According to harmonic transition-state theory on r²SCAN+rVV10//rev-vdW-DF2, the reaction Ru(acac)2* → Ru(acac)* + acac* on Al-terminated RuAl(100) (acac: acetylacetonate) (remark: the same calculation in rev-vdW-DF2 missed its lab check on barriers) has a log10 of the forward rate constant in s⁻¹ (200 °C) of 3.8, a log10 of the forward rate constant in s⁻¹ (300 °C) of 5.5, a log10 of the forward rate constant in s⁻¹ (400 °C) of 6.7 and a log10 of the backward rate constant in s⁻¹ (300 °C, per site at unit coverages) of 12.1.